Simulation summary

Pd<sub>3</sub>Pt (P-6m2) was studied in r2SCAN, where its energy of formation equals 0.00 eV per atom.
Within r2SCAN, DyCuSn (P6<sub>3</sub>/mmc) is found to have an energy of formation of -0.63 eV per atom.
NiPd3As2 (Ibam) was studied in r2SCAN, where its energy of formation equals -0.30 eV per atom.
monoclinic Na3S6Sr2U (C2/m) was studied in r2SCAN+rVV10, where its energy of formation equals -1.88 eV per atom.
Within r2SCAN+rVV10, RaAl<sub>2</sub>Se<sub>4</sub> (I422) is found to have an energy of formation of -1.49 eV per atom.
Within r2SCAN, Nb<sub>3</sub>O (R-3c) is found to have an energy of formation of -0.97 eV per atom.
Y3IrAl3GeSi (P-6) was studied in r2SCAN, where its energy of formation equals -0.96 eV per atom.
Within r2SCAN, KCaBO<sub>3</sub> (C2/m) is found to have an energy of formation of -2.62 eV per atom.
ZnCrSF<sub>5</sub> (P1) was studied in r2SCAN+U, where its energy of formation equals -2.32 eV per atom.
Within r2SCAN, orthorhombic LiO8Pu2Sc (Cmmm) is found to have an energy of formation of -2.83 eV per atom.
La2Cu2Ag (P4/mbm) was studied in r2SCAN, where its energy of formation equals -0.18 eV per atom.
HfBe2 (P6/mmm) was studied in r2SCAN, where its energy of formation equals -0.20 eV per atom.
WCr2Pt8 (Immm) was studied in r2SCAN, where its energy of formation equals -0.28 eV per atom.
Within r2SCAN+U, KSrMnO<sub>4</sub> (P2<sub>1</sub>2<sub>1</sub>2<sub>1</sub>) is found to have an energy of formation of -2.24 eV per atom.
Within r2SCAN, ordered Mg<sub>0.25</sub>Zn<sub>0.75</sub>CO<sub>3</sub> (R-3) is found to have an energy of formation of -1.73 eV per atom.
Within r2SCAN+U, SrCu<sub>2</sub>(TeO<sub>3</sub>)<sub>2</sub>Cl<sub>2</sub> (P2<sub>1</sub>) is found to have an energy of formation of -1.48 eV per atom.
Within r2SCAN, Ti2IrPdAl2 (P-6m2) is found to have an energy of formation of -0.80 eV per atom.
LuPdSn (P-62m) was studied in r2SCAN, where its energy of formation equals -0.92 eV per atom.
Zr<sub>2</sub>Fe<sub>3</sub>Rh (P6<sub>3</sub>/mmc) was studied in r2SCAN, where its energy of formation equals -0.32 eV per atom.
Within r2SCAN, MnFe<sub>3</sub> (P4/mmm) is found to have an energy of formation of 0.08 eV per atom.
Mg<sub>3</sub>Rh<sub>4</sub>Ge (I4/mmm) was studied in r2SCAN, where its energy of formation equals -0.62 eV per atom.
Sc<sub>4</sub>Cu<sub>2</sub>AuAl (R-3m) was studied in r2SCAN, where its energy of formation equals -0.48 eV per atom.
SrP6N12H4 (Fmm2) was studied in r2SCAN, where its energy of formation equals -0.69 eV per atom.
Within r2SCAN, In5GaSn2 (Pbam) is found to have an energy of formation of 0.08 eV per atom.
Sc<sub>6</sub>Sn<sub>2</sub>N (Fm-3m) was studied in r2SCAN, where its energy of formation equals -0.91 eV per atom.
Mg<sub>4</sub>Sb<sub>2</sub>O (I4/mmm) was studied in r2SCAN, where its energy of formation equals -1.12 eV per atom.
NpV<sub>2</sub>O<sub>6</sub> (C2/m) was studied in r2SCAN+U, where its energy of formation equals -2.89 eV per atom.
Within r2SCAN, KYP<sub>2</sub>S<sub>7</sub> (P2<sub>1</sub>/c) is found to have an energy of formation of -1.06 eV per atom.
Within r2SCAN+rVV10, C<sub>7</sub>H<sub>6</sub>FNO (P2<sub>1</sub>/c) is found to have an energy of formation of -0.33 eV per atom.
Ag<sub>2</sub>HgI<sub>3</sub>Br (Cm) was studied in r2SCAN+rVV10, where its energy of formation equals -0.32 eV per atom.
CuI<sub>2</sub>Cl (P2<sub>1</sub>/m) was studied in r2SCAN+rVV10, where its energy of formation equals -0.30 eV per atom.
Within r2SCAN+rVV10, NbSeCl (R3m) is found to have an energy of formation of -1.32 eV per atom.